Calculated properties

compound	symmetry	method	calculated band gap [eV]
Rb3At2IBr3Cl3	Cm, no. 8	HSE06	2.80